First-principles data

NaBa4Lu3H6O6 in R-3 by DD-RSH-CAM with spin-orbit coupling => calculated bandgap energy 6.16 eV
Ge1 Rh3 Tm2 (01-12) in R-3m by RPBE => DFT-RPBE adsorption energy E_ads of C 1.66 eV
Mg2 Ni1 O3 in C2/m by r²SCAN+U => calculated direct band gap 4.18 eV
N2 Na1 Sb1 in Pna2_1 by HSE06 => calculated direct band gap 2.73 eV, calculated E_g (with SOC) 2.73 eV
Cd4 Nb2 O9 in P-3c1 by r2SCAN => enthalpy of formation -2.07 eV per atom
Ta2MnCo3 in R-3m, (0001) surface by r2SCAN => surface energy γ 2.64 J m⁻²
N4 Na1 Ta1 Ti2 in P6_3/mmc by r2SCAN => shear modulus 129 GPa, E-modulus 319 GPa
Cr2 O6 Rh1 in P4_2/mnm by r2SCAN => incompressibility 253 GPa
C2 Cu1 Ti3 in P6_3/mmc by PBEsol => enthalpy of formation -0.62 eV per atom
Ca1 Pt1 Sb1 Sr2 Te2 in P6_3/mmc by r2SCAN => mass density 5.94 g cm⁻³, signed distance to the hull of all other phases (positive above) 58 meV/atom, cohesive energy E_c 4.20 eV per atom, electronic density of states at the Fermi level N(E_F) 0.33 per eV per atom
Ca2 Mo2 O12 Re1 Tl1 in P2/c by r2SCAN => enthalpy of formation -2.37 eV per atom
Co5 Ni4 in I4/mmm, neutral Ni vacancy (VNi), Ni-rich by r2SCAN => E_f 1.67 eV
Mn10Zn2C5 in C2/m by r2SCAN => site magnetic moment (max.) 2.73 μ_B, magnetisation μ_0M 1.63 T, modulus of the electron spin polarization P(E_F) 39 %, lowest energy among non-FM spin configurations, referenced to FM 23 meV per magnetic atom
As2 Cd2 Se2 Sr3 in Pnnm by r²SCAN+rVV10 => net spin moment 0.00 Bohr magnetons per atom
Al4 Cu2 Li4 Se16 Zn7 in I-42m by r2SCAN => incompressibility 56 GPa
Li3 Mg1 O5 Ta1 in P-1 by PBEsol => cell volume per atom 9.3 Å³ per atom